Calculated properties

We ran the study of a defect (r²SCAN, against HSE06's band edges) on an interstitial Li atom in CdZnSi2P4 (I-4) and found that its mid-gap defect formation energy in the most favourable chemical-potential limit is 0.67 eV and its midgap interstitial formation energy E_form relative to the elemental phase is -0.39 eV.

We ran the study of a defect (r²SCAN+rVV10, against HSE06's band edges) on O-site P in CO2-I and found that its mid-gap defect formation energy in the most favourable chemical-potential limit is 5.60 eV.

We ran the study of a defect (r²SCAN+rVV10, against HSE06's band edges) on Sb on the S site in SbS2 (C2/m) and found that its mid-gap defect formation energy in the most favourable chemical-potential limit is 1.53 eV.

We ran the study of a defect (r²SCAN, against HSE06's band edges) on an interstitial C atom in wurtzite BeO and found that its mid-gap defect formation energy in the most favourable chemical-potential limit is 9.58 eV and its midgap interstitial formation energy E_form relative to the elemental phase is 9.58 eV.

When interstitial P in CuAu-ordered InGaSb2 (P-4m2) is calculated with the study of a defect (r²SCAN+rVV10, against HSE06's band edges), the mid-gap defect formation energy in the most favourable chemical-potential limit is 2.57 eV and the midgap interstitial formation energy E_form relative to the elemental phase is 1.96 eV.

We ran the study of a defect (r²SCAN, against HSE06's band edges) on Pt-site Cu in pyrite PtN2 and found that its mid-gap defect formation energy in the most favourable chemical-potential limit is 1.96 eV.

When interstitial Na in Sn(SCN)F (Pnma) is calculated with the study of a defect (r²SCAN+rVV10, against HSE06's band edges), the mid-gap defect formation energy in the most favourable chemical-potential limit is 1.64 eV and the midgap interstitial formation energy E_form relative to the elemental phase is -1.27 eV.

We ran the study of a defect (r²SCAN+rVV10, against HSE06's band edges, with one trapped carrier's self-interaction removed) on Se-site As in CsScSe2 (R-3m) and found that its mid-gap defect formation energy in the most favourable chemical-potential limit is 0.99 eV.

We ran the study of a defect (r²SCAN, against HSE06's band edges, with one trapped carrier's self-interaction removed) on Al-site Cd in ordered Ga0.125Al0.875N (Cm) and found that its mid-gap defect formation energy in the most favourable chemical-potential limit is 2.93 eV.

When Ni on Si's site in tetragonal SiS2 (I-42d) is calculated with the study of a defect (r²SCAN, against HSE06's band edges), the mid-gap defect formation energy in the most favourable chemical-potential limit is 1.42 eV.

We ran the study of a defect (r²SCAN, against HSE06's band edges) on Pd on Al's site in Ca11Al14O32 (C2) and found that its mid-gap defect formation energy in the most favourable chemical-potential limit is 2.81 eV.

When an interstitial H atom in LaBiO4 (C2/c) is calculated with the study of a defect (r²SCAN, against HSE06's band edges), the mid-gap defect formation energy in the most favourable chemical-potential limit is -0.51 eV.

We ran the study of a defect (r²SCAN+rVV10, against HSE06's band edges) on Si-site In in Ag2HgSiTe2Se2 (C2) and found that its mid-gap defect formation energy in the most favourable chemical-potential limit is 0.27 eV.

When Si-site Bi in 6H-SiC (P63mc) is calculated with the study of a defect (r²SCAN, against HSE06's band edges), the mid-gap defect formation energy in the most favourable chemical-potential limit is 4.92 eV.

We ran the study of a defect (r²SCAN, against HSE06's band edges) on an interstitial F atom in Al2Si2O7 (C2/c) and found that its mid-gap defect formation energy in the most favourable chemical-potential limit is 1.61 eV and its midgap interstitial formation energy E_form relative to the elemental phase is -1.54 eV.

We ran the study of a defect (r²SCAN, against HSE06's band edges, with one trapped carrier's self-interaction removed) on an interstitial Li atom in Cu2GaAlS4 (I-4) and found that its mid-gap defect formation energy in the most favourable chemical-potential limit is 1.71 eV and its midgap interstitial formation energy E_form relative to the elemental phase is -0.31 eV.

When an interstitial Mg atom in As2O3 (P21) is calculated with the study of a defect (r²SCAN+rVV10, against HSE06's band edges), the mid-gap defect formation energy in the most favourable chemical-potential limit is 3.83 eV and the midgap interstitial formation energy E_form relative to the elemental phase is -0.64 eV.

When an interstitial Mg atom in Ag2In2Te3Se (C2) is calculated with the study of a defect (r²SCAN+rVV10, against HSE06's band edges), the mid-gap defect formation energy in the most favourable chemical-potential limit is 2.05 eV and the midgap interstitial formation energy E_form relative to the elemental phase is -0.36 eV.

We ran the study of a defect (r²SCAN+rVV10, against HSE06's band edges) on an interstitial C atom in ordered Sn0.5Ge0.5Te (Pm) and found that its mid-gap defect formation energy in the most favourable chemical-potential limit is 2.45 eV and its midgap interstitial formation energy E_form relative to the elemental phase is 2.45 eV.

When O-site Ge in cuprite (Cu2O) is calculated with the study of a defect (r²SCAN, against HSE06's band edges), the mid-gap defect formation energy in the most favourable chemical-potential limit is 4.53 eV.

We ran the study of a defect (r²SCAN, against HSE06's band edges, with one trapped carrier's self-interaction removed) on Ge-site Zn in Bi2Ge3O9 (P63/m) and found that its mid-gap defect formation energy in the most favourable chemical-potential limit is 1.49 eV and its E_form (lowest-energy defect site, midgap EF, growth conditions favouring the defect) is 1.49 eV.

When V on Ge's site in GeSiO4 (P3121) is calculated with the study of a defect (r²SCAN, against HSE06's band edges), the mid-gap defect formation energy in the most favourable chemical-potential limit is 0.50 eV.

We ran the study of a defect (r²SCAN, against HSE06's band edges) on interstitial Au in Sr3Ta6Si4O26 (P-62m) and found that its mid-gap defect formation energy in the most favourable chemical-potential limit is 1.81 eV and its E_f(Au_i) at EF = E_VBM + Eg/2 with μ_Au at its elemental value is 1.81 eV.

When interstitial Cu in Sr2GeO4 (Pna21) is calculated with the study of a defect (r²SCAN, against HSE06's band edges), the mid-gap defect formation energy in the most favourable chemical-potential limit is 1.79 eV and the midgap interstitial formation energy E_form relative to the elemental phase is 1.79 eV.

When Cu-site Pt in Cu2ZnSiTeSe3 (Cm) is calculated with the study of a defect (r²SCAN, against HSE06's band edges), the mid-gap defect formation energy in the most favourable chemical-potential limit is 2.57 eV.

When C-site Ga in C5H7ON3S·3H2O (P-1) is calculated with the study of a defect (r²SCAN+rVV10, against HSE06's band edges), the mid-gap defect formation energy in the most favourable chemical-potential limit is 2.65 eV.

When interstitial Ni in monoclinic GaTe (C2/m) is calculated with the study of a defect (r²SCAN+rVV10, against HSE06's band edges), the mid-gap defect formation energy in the most favourable chemical-potential limit is 1.00 eV and the midgap interstitial formation energy E_form relative to the elemental phase is 0.74 eV.

When an interstitial S atom in Zn2GaO2N (Cmc21) is calculated with the study of a defect (r²SCAN, against HSE06's band edges), the mid-gap defect formation energy in the most favourable chemical-potential limit is 5.67 eV and the midgap interstitial formation energy E_form relative to the elemental phase is 3.71 eV.

We ran the study of a defect (r²SCAN+rVV10, against HSE06's band edges) on Se-site Si in Zn3TeSe2 (Cc) and found that its mid-gap defect formation energy in the most favourable chemical-potential limit is 2.15 eV and its E_form (lowest-energy defect site, midgap EF, growth conditions favouring the defect) is 2.15 eV.

We ran the study of a defect (r²SCAN, against HSE06's band edges) on an interstitial F atom in BaAl4O7 (Pnma) and found that its mid-gap defect formation energy in the most favourable chemical-potential limit is 1.00 eV and its midgap interstitial formation energy E_form relative to the elemental phase is -2.48 eV.

When Bi-site Ca in Bi2TeO6 (Cmce) is calculated with the study of a defect (r²SCAN, against HSE06's band edges), the mid-gap defect formation energy in the most favourable chemical-potential limit is 1.08 eV.

We ran the study of a defect (r²SCAN, against HSE06's band edges) on a native S interstitial in Cu10Hg3Zn2Sn5S20 (C2) and found that its mid-gap defect formation energy in the most favourable chemical-potential limit is 2.17 eV and its midgap interstitial formation energy E_form relative to the elemental phase is 1.69 eV.